First-principles data

diamond cubic Si (Fd-3m), Ta on Si's site, charge -1, spin 1, about Td symmetry, nucleus: Si with 3 Si at 2.34 Å and 1 Ta at 2.49 Å, 2.49 Å from the atom with the most spin, mean of 4 alike | HSE06 (remark: the isotropic part lacks core polarization) | weakest principal silicon-29 hyperfine coupling 27.9 MHz | middle principal silicon-29 HFC value by magnitude 27.9 MHz | ²⁹Si HF tensor principal value Aii (largest in magnitude) 29.7 MHz
low quartz (SiO₂), (Ge_Si + Al_Si) complex, charge 0, spin 1/2, about C1 symmetry, nucleus: Si with 4 O at 1.59 to 1.62 Å, 3.5 Å from the atom with the most spin | HSE06 (remark: HSE06, which gave the structure, may spread the hole too far; the isotropic part lacks core polarization) | weakest principal silicon-29 hyperfine coupling 1.77 MHz | middle principal silicon-29 HFC value by magnitude 2.68 MHz | ²⁹Si HF tensor principal value Aii (largest in magnitude) 2.78 MHz